{"compound": "Ir ad-cluster of 2 atoms on W(110)", "system": "putative global minimum, unreacted with the surface", "method": "DFT-PBEsol", "remark": "the same calculation in r2SCAN+rVV10 missed its lab check", "cluster binding energy per atom vs. separated adatoms on the surface (positive = bound) [eV]": 0.03, "detachment energy of one atom to an isolated adatom [eV]": 0.07, "per-atom energy with the bulk metal as zero [eV]": -0.08, "per-atom atomization energy of the supported cluster, to free atoms and the bare surface [eV]": 8.46}